Simulation summary

Nb2PtAu (space group Cmmm) was studied in DFT (LDA), where its density of states N(E) averaged over approximately EF ± 0.2 eV equals 0.663 states/eV per atom and its Fermi velocity averaged over the Fermi surface equals 5.003 10⁵ m/s.